- Ta4NbVN6 in P-6: r²SCAN density of states within about 0.4 eV of the Fermi energy 0.156 states/eV per atom
- MoS2Se2Ta in Pmc2_1, #26: r2SCAN+rVV10 density of states within about 0.4 eV of the Fermi energy 0.469 states/eV per atom
- Ti2Ir9Ni in P4/mmm, neutral H interstitial, 48-atom cell, from the pure elements: r²SCAN energy of formation 0.28 eV
- Ga2SiTe in I-42d, #122, neutral gallium vacancy (V_Ga), 64 atoms per supercell: PBEsol computed largest spacing between adjacent energy levels near the Fermi level 0.264 eV, computed highest occupied to lowest unoccupied eigenvalue gap 0.000 eV
- calcium cobalt phosphide CaCo2P2 in P4/nmm, #129, (100)-oriented surface, 11.5 Å thick: HISS (remark: doubtful: it includes the strain energy of another functional's geometry) surface energy 1.19 J m⁻²
- strontium vanadium oxide SrV2O6 in C2/m, #12, (110)-oriented surface, 6.7 Å thick: SCAN+rVV10 (remark: doubtful: it includes the strain energy of another functional's geometry) surface energy 0.48 J m⁻²
- La-Ga-Al compound La3GaAl3 in P-1, #2, barium-on-lanthanum substitution (Ba_La) (14-fold site), substituted fraction x = 1/12: r2SCAN+SOC (remark: doubtful: the cells may differ in a second way, such as a distortion that only some of them made, so their differences needn't come from the stated change) density of states within about 0.4 eV of the Fermi energy 0.757 states/eV per atom
- GeMg4O8Sn in Cm, #8: TPSS (remark: doubtful: it includes the strain energy of another functional's geometry) E_f -2.31 eV/atom
- magnesium nickel silicide MgNi2Si2 in I4/mmm, #139, (100)-oriented surface, 11.4 Å thick: HSE12s computed bandgap energy 0.00 eV
- potassium bismuth telluride KBiTe2 in R-3m, #166, (10-10)-oriented surface, 3.9 Å thick: r²SCAN mean nearest-neighbour distance 3.080 Å, geometric slab thickness excluding atomic radii 5.784 Å, shortest interatomic distance 2.766 Å
- scandium zinc nitride Sc2ZnN in Cmcm, #63, (110)-oriented surface, 9.3 Å thick: PBEsol surface energy 1.81 J m⁻²
- (11-20) BiGeLiTe3 surface in P3m1, #156, 8.5 Å thick: HSE06 mean nearest-neighbour distance 2.786 Å, geometric slab thickness excluding atomic radii 7.054 Å, shortest interatomic distance 2.710 Å